compound, space group, system, method, remark, resonance frequency for phonon scattering [THz]
alpha-alumina, "R3̄c, No. 167", "substitutional antimony impurity at the aluminum site (SbAl), neutral charge state", r²SCAN + T-matrix, not checked against measurements, 3.9
zinc-blende boron phosphide, "F4̄3m, No. 216", "substitutional silicon impurity at the boron site (SiB), net charge +1 e", PBEsol (partly with r²SCAN force constants) + T-matrix, not checked against measurements, 6.3
4H-silicon carbide, -, "substitutional zinc impurity at the carbon site (ZnC), 4H polytype, carbon h site, -1 charge state with 1 unpaired spin", r²SCAN + T-matrix, "not checked against measurements; the defect's scattering is probably a little low; a weak resonance can come from the cell's size; leaves out scattering by the defect's spin or reorientation; rough, as its electronic state depends on the k-points", 3.9
zinc-blende boron nitride, -, "substitutional hafnium impurity at the boron site (HfB), net charge +1 e", r²SCAN + T-matrix, not checked against measurements; the defect's scattering is probably a little low; a weak resonance can come from the cell's size, 3.6
wurtzite aluminum nitride, "P6₃mc, No. 186", "substitutional arsenic impurity at the nitrogen site (AsN), net charge: +1, unpaired electrons: 1", r²SCAN + T-matrix, not checked against measurements; the defect's scattering is probably a little low; a weak resonance can come from the cell's size; leaves out scattering by the defect's spin or reorientation, 3.4
c-silicon, -, "substitutional gold (AuSi), net charge +1 e", PBEsol (partly with r²SCAN force constants) + T-matrix, "not checked against measurements; rough, as its electronic state depends on the k-points; the force constants are rough; sensitive to a small gap between the defect's levels", 1.1
zinc-blende indium arsenide, -, "substitutional carbon impurity at the arsenic site (CAs), net charge -1 e", r²SCAN + T-matrix, not checked against measurements; the defect's scattering is probably a little low; a weak resonance can come from the cell's size; the host's gap nearly or wholly closes in this functional, 2.5
zinc-blende aluminum antimonide, -, "substitutional silicon impurity at the antimony site (SiSb), net charge -1 e", r²SCAN + T-matrix, not checked against measurements; the defect's scattering is probably a little low; a weak resonance can come from the cell's size, 3.1
ZnInGaO4, R3m, "As on Ga's site, ordered model, neutral", r²SCAN + T-matrix, "not checked against measurements; the real, disordered material conducts heat much less well; rough, as an atom is too loosely held to be harmonic", 1.8
cubic gallium arsenide, -, "lithium interstitial (Liᵢ), net charge +1 e", PBEsol (partly with r²SCAN force constants) + T-matrix, not checked against measurements; the defect's scattering is probably a little low; a weak resonance can come from the cell's size, 3.2
beta-Si3N4, P63/m, "interstitial Fe, charge +1, 3 unpaired electrons", r²SCAN + T-matrix, not checked against measurements; the defect's scattering is probably a little low; a weak resonance can come from the cell's size; leaves out scattering by the defect's spin or reorientation; this method makes the pure crystal's conductivity far too high, 3.9
tetragonal rutile tin dioxide, -, "substitutional niobium impurity at the tin site (NbSn), net charge +1 e", r²SCAN + T-matrix, not checked against measurements; the defect's scattering is probably a little low; a weak resonance can come from the cell's size; the change in the bonds probably reaches beyond the atoms calculated, 2.6